Task: estimate the DFT-LDA result for hexagonal ReSSe (P63mc, #186).
Answer: DOS near EF (about ±0.2 eV) 0.718 states/eV per atom